Relaxed structures from a DFT study of gaseous Cr(CO)4(OH2); name: aquatetracarbonylchromium

They can include metastable forms and fragments. An ion may have rearranged or come apart. Learned potentials proposed many of the starting structures.

The neutral form of Cr(CO)4(OH2) (4 C, 1 Cr, 2 H and 5 O atoms, singlet), relaxed in ωB97X-D3(BJ):
12
pbc="F F F"
Cr 0.185 0.086 0.013
C 0.826 0.847 -1.529
O 1.233 1.325 -2.491
C -1.347 -0.412 -0.846
O -2.317 -0.73 -1.375
C -0.662 1.751 0.353
O -1.215 2.749 0.422
C 0.948 -1.54 -0.604
O 1.347 -2.488 -1.103
O 0.441 -0.382 2.059
H 0.612 -1.28 2.355
H -0.051 0.073 2.747

The cation of Cr(CO)4(OH2) (4 C, 1 Cr, 2 H and 5 O atoms, charge +1, quartet), relaxed in ωB97X-D3(BJ):
12
pbc="F F F"
Cr -0.094 0.06 -0.375
C 1.582 1.074 -0.927
O 2.505 1.633 -1.241
C -1.907 -0.862 -0.38
O -2.91 -1.368 -0.39
C -1.057 1.838 -0.175
O -1.593 2.821 -0.076
C 0.723 -1.622 -1.169
O 1.174 -2.548 -1.619
O 0.433 -0.282 1.75
H 0.53 0.39 2.434
H 0.613 -1.132 2.168

The anion of Cr(CO)4(OH2) (4 C, 1 Cr, 2 H and 5 O atoms, charge -1, doublet), relaxed in ωB97X-D3(BJ):
12
pbc="F F F"
Cr 0.328 -0.046 0.026
C 1.092 0.621 -1.466
O 1.564 1.059 -2.439
C -1.291 0.436 -0.609
O -2.309 0.775 -1.079
C 0.839 1.553 0.861
O 1.162 2.589 1.281
C 0.512 -1.732 -0.775
O 0.633 -2.727 -1.365
O -0.497 -0.954 2.008
H -1.082 -1.467 1.437
H -0.951 -0.109 2.119

The neutral form of Cr(CO)3(OH2) (3 C, 1 Cr, 2 H and 4 O atoms, singlet), relaxed in ωB97X-D3(BJ):
10
pbc="F F F"
Cr 0.329 -0.108 0.338
C -1.29 0.696 0.426
O -2.309 1.237 0.463
C 1.049 1.44 0.988
O 1.483 2.433 1.377
C 0.511 0.59 -1.322
O 0.605 1.06 -2.372
O 0.083 -2.211 0.248
H -0.814 -2.508 0.433
H 0.353 -2.628 -0.578

The cation of Cr(CO)3(OH2) (3 C, 1 Cr, 2 H and 4 O atoms, charge +1, sextet), relaxed in ωB97X-D3(BJ):
10
pbc="F F F"
Cr -0.004 0.248 -0.196
C -2.049 0.959 -0.087
O -3.1 1.344 -0.049
C 1.427 1.653 0.607
O 2.168 2.399 0.995
C 0.544 -0.426 -2.171
O 0.829 -0.739 -3.208
O 0.052 -1.508 1.138
H -0.017 -2.433 0.876
H 0.151 -1.498 2.096

The anion of Cr(CO)3(OH2) (3 C, 1 Cr, 2 H and 4 O atoms, charge -1, doublet), relaxed in ωB97X-D3(BJ):
10
pbc="F F F"
Cr 0.382 -0.15 0.424
C -1.28 0.508 0.548
O -2.337 1.029 0.53
C 0.98 1.464 0.964
O 1.352 2.525 1.294
C 0.685 0.383 -1.259
O 0.788 0.828 -2.346
O 0.051 -2.342 0.224
H -0.876 -2.074 0.33
H 0.256 -2.172 -0.709
